DFT results

Crystal	Symmetry	Case	Theory	Remark	Result
RuTi<sub>2</sub>	#139	-	r2SCAN	-	basal-plane ρ<sub>e</sub>-ph at 300 K 18.02 μΩ·cm; ρ<sub>ph</sub>(300 K) along c 52.62 μΩ·cm; electron-phonon coupling constant λ 0.451; electronic mean free path at T = 300 K 4.600 nm
IrPd$_{2}$NiGe$_{2}$	P-4m2, #115	-	r2SCAN	-	basal-plane ρ<sub>e</sub>-ph at 300 K 18.87 μΩ·cm; ρ<sub>ph</sub>(300 K) along c 25.09 μΩ·cm; electron-phonon coupling constant λ 0.306; electronic mean free path at T = 300 K 8.565 nm
IrNb<sub>3</sub>Pt<sub>2</sub>	#123	-	r2SCAN	-	basal-plane ρ<sub>e</sub>-ph at 300 K 14.32 μΩ·cm; ρ<sub>ph</sub>(300 K) along c 23.09 μΩ·cm; electron-phonon coupling constant λ 0.581; electronic mean free path at T = 300 K 6.864 nm
Ba<sub>2</sub>NaSr	#99	-	PBEsol	doubtful	basal-plane ρ<sub>e</sub>-ph at 300 K 66.30 μΩ·cm; ρ<sub>ph</sub>(300 K) along c 133.8 μΩ·cm; electron-phonon coupling constant λ 0.347; electronic mean free path at T = 300 K 5.329 nm
LuSnTi	#129	-	r2SCAN	-	basal-plane ρ<sub>e</sub>-ph at 300 K 38.49 μΩ·cm; ρ<sub>ph</sub>(300 K) along c 74.64 μΩ·cm; electron-phonon coupling constant λ 0.239; electronic mean free path at T = 300 K 5.505 nm
AgInTiZr	#99	on the lattice of ZrTiCuIn	PBEsol	-	basal-plane ρ<sub>e</sub>-ph at 300 K 16.32 μΩ·cm; ρ<sub>ph</sub>(300 K) along c 31.05 μΩ·cm; electron-phonon coupling constant λ 0.266; electronic mean free path at T = 300 K 7.684 nm
AlYZn4	P6/mmm	-	r2SCAN	-	basal-plane ρ<sub>e</sub>-ph at 300 K 14.41 μΩ·cm; ρ<sub>ph</sub>(300 K) along c 15.06 μΩ·cm; electron-phonon coupling constant λ 0.340; electronic mean free path at T = 300 K 11.05 nm
C<sub>2</sub>PZr<sub>3</sub>	#194	-	r2SCAN	-	basal-plane ρ<sub>e</sub>-ph at 300 K 16.54 μΩ·cm; ρ<sub>ph</sub>(300 K) along c 103.3 μΩ·cm; electron-phonon coupling constant λ 0.327; electronic mean free path at T = 300 K 8.562 nm
Hf2VPt	P4/mmm	-	PBEsol	-	basal-plane ρ<sub>e</sub>-ph at 300 K 24.14 μΩ·cm; ρ<sub>ph</sub>(300 K) along c 34.25 μΩ·cm; electron-phonon coupling constant λ 0.593; electronic mean free path at T = 300 K 3.487 nm
Ni<sub>2</sub>RhTa	#119	-	r2SCAN	-	basal-plane ρ<sub>e</sub>-ph at 300 K 17.37 μΩ·cm; ρ<sub>ph</sub>(300 K) along c 17.65 μΩ·cm; electronic mean free path at T = 300 K 7.181 nm
LaNNiSi	#129	-	r2SCAN	-	basal-plane ρ<sub>e</sub>-ph at 300 K 16.74 μΩ·cm; ρ<sub>ph</sub>(300 K) along c 43.22 μΩ·cm; electron-phonon coupling constant λ 0.333; electronic mean free path at T = 300 K 6.767 nm
Ba<sub>2</sub>CuGe<sub>2</sub>Zn	#187	on the lattice of Ba2CuZnSn2	PBEsol	-	basal-plane ρ<sub>e</sub>-ph at 300 K 60.13 μΩ·cm; electron-phonon coupling constant λ 0.546; electronic mean free path at T = 300 K 4.354 nm
Sr<sub>2</sub>Zn	#140	-	PBEsol	-	basal-plane ρ<sub>e</sub>-ph at 300 K 61.48 μΩ·cm; ρ<sub>ph</sub>(300 K) along c 72.40 μΩ·cm; electron-phonon coupling constant λ 0.465; electronic mean free path at T = 300 K 4.320 nm
LaOSn	#129	-	PBEsol	doubtful	basal-plane ρ<sub>e</sub>-ph at 300 K 26.08 μΩ·cm; electron-phonon coupling constant λ 0.532
AlAuTa<sub>2</sub>	#123	-	PBEsol	doubtful	basal-plane ρ<sub>e</sub>-ph at 300 K 14.55 μΩ·cm
BPtRh<sub>2</sub>Y	#123	-	r2SCAN	doubtful	basal-plane ρ<sub>e</sub>-ph at 300 K 11.68 μΩ·cm; ρ<sub>ph</sub>(300 K) along c 28.03 μΩ·cm; electron-phonon coupling constant λ 0.050; electronic mean free path at T = 300 K 112.7 nm
NV<sub>2</sub>Zr	#129	on the lattice of ZrTa2N	PBEsol	doubtful	basal-plane ρ<sub>e</sub>-ph at 300 K 116.8 μΩ·cm; ρ<sub>ph</sub>(300 K) along c 167.7 μΩ·cm; electron-phonon coupling constant λ 1.135; electronic mean free path at T = 300 K 1.134 nm
C<sub>3</sub>Nb<sub>2</sub>Ti<sub>2</sub>	#139	-	r2SCAN	-	basal-plane ρ<sub>e</sub>-ph at 300 K 27.75 μΩ·cm; ρ<sub>ph</sub>(300 K) along c 46.77 μΩ·cm; electron-phonon coupling constant λ 0.531; electronic mean free path at T = 300 K 3.790 nm
MgPd<sub>5</sub>	#189	-	r2SCAN	-	basal-plane ρ<sub>e</sub>-ph at 300 K 20.10 μΩ·cm; ρ<sub>ph</sub>(300 K) along c 24.50 μΩ·cm; electron-phonon coupling constant λ 0.246; electronic mean free path at T = 300 K 8.174 nm
TiIrRhIn	I-4m2	-	r2SCAN	-	basal-plane ρ<sub>e</sub>-ph at 300 K 56.98 μΩ·cm; ρ<sub>ph</sub>(300 K) along c 5.762 μΩ·cm; electron-phonon coupling constant λ 0.228; electronic mean free path at T = 300 K 14.51 nm
InPPt<sub>5</sub>	#123	-	PBEsol	-	basal-plane ρ<sub>e</sub>-ph at 300 K 18.22 μΩ·cm; ρ<sub>ph</sub>(300 K) along c 12.84 μΩ·cm; electron-phonon coupling constant λ 0.159; electronic mean free path at T = 300 K 22.34 nm
InTi<sub>3</sub>	#139	-	r2SCAN	-	basal-plane ρ<sub>e</sub>-ph at 300 K 28.91 μΩ·cm; ρ<sub>ph</sub>(300 K) along c 91.65 μΩ·cm; electron-phonon coupling constant λ 0.348; electronic mean free path at T = 300 K 4.471 nm
Ta4Mo3	P6/mmm	-	r2SCAN	-	basal-plane ρ<sub>e</sub>-ph at 300 K 54.41 μΩ·cm; ρ<sub>ph</sub>(300 K) along c 48.62 μΩ·cm; electron-phonon coupling constant λ 0.779; electronic mean free path at T = 300 K 2.962 nm
platinum monoboride (PtB)	#141	on the lattice of NiB	PBEsol	-	basal-plane ρ<sub>e</sub>-ph at 300 K 11.39 μΩ·cm; ρ<sub>ph</sub>(300 K) along c 28.59 μΩ·cm; electron-phonon coupling constant λ 0.479; electronic mean free path at T = 300 K 7.907 nm
Au3Pt	I4/mmm	-	r2SCAN	-	basal-plane ρ<sub>e</sub>-ph at 300 K 2.945 μΩ·cm; ρ<sub>ph</sub>(300 K) along c 2.254 μΩ·cm; electron-phonon coupling constant λ 0.119; electronic mean free path at T = 300 K 42.69 nm
LaCo2Ge2	I4/mmm	-	r2SCAN	-	basal-plane ρ<sub>e</sub>-ph at 300 K 30.61 μΩ·cm; ρ<sub>ph</sub>(300 K) along c 11.79 μΩ·cm; electron-phonon coupling constant λ 0.232; electronic mean free path at T = 300 K 8.053 nm
YNi2In4	I4/mmm	-	PBEsol	doubtful	basal-plane ρ<sub>e</sub>-ph at 300 K 53.44 μΩ·cm
Cu<sub>2</sub>NiSc<sub>3</sub>	#123	on the lattice of Sc3NiZn2	PBEsol	-	basal-plane ρ<sub>e</sub>-ph at 300 K 22.63 μΩ·cm; ρ<sub>ph</sub>(300 K) along c 30.14 μΩ·cm; electron-phonon coupling constant λ 0.474; electronic mean free path at T = 300 K 3.896 nm
LaRh<sub>2</sub>Zn<sub>3</sub>	#191	-	r2SCAN	-	basal-plane ρ<sub>e</sub>-ph at 300 K 27.63 μΩ·cm; ρ<sub>ph</sub>(300 K) along c 14.50 μΩ·cm; electron-phonon coupling constant λ 0.370; electronic mean free path at T = 300 K 6.595 nm
Ag<sub>5</sub>Mg	#189	-	r2SCAN	-	basal-plane ρ<sub>e</sub>-ph at 300 K 3.439 μΩ·cm; ρ<sub>ph</sub>(300 K) along c 3.081 μΩ·cm; electron-phonon coupling constant λ 0.196; electronic mean free path at T = 300 K 30.86 nm
Al<sub>10</sub>TiW	#149	-	r2SCAN	-	basal-plane ρ<sub>e</sub>-ph at 300 K 48.33 μΩ·cm; ρ<sub>ph</sub>(300 K) along c 82.13 μΩ·cm; electron-phonon coupling constant λ 0.596; electronic mean free path at T = 300 K 4.887 nm
NiSi<sub>2</sub>Ti	#129	-	r2SCAN	-	basal-plane ρ<sub>e</sub>-ph at 300 K 21.96 μΩ·cm; ρ<sub>ph</sub>(300 K) along c 41.20 μΩ·cm; electron-phonon coupling constant λ 0.290; electronic mean free path at T = 300 K 5.548 nm